First-principles data

formula	theory	remark	Pd–V pair migration energy along [001] (Ir sites) [eV]	Pd–V pair migration energy along [1-20] (Ir sites) [eV]	diffusion barrier of the Pd interstitial or interstitialcy along [001] [eV]	diffusion barrier of the Pd interstitial or interstitialcy along [1-20] [eV]
intergranular diffusion of Pd along the Σ5 (210)[001] symmetrical tilt boundary in fcc Ir	r²SCAN	this method missed its lab check	1.85	2.03	1.68	2.15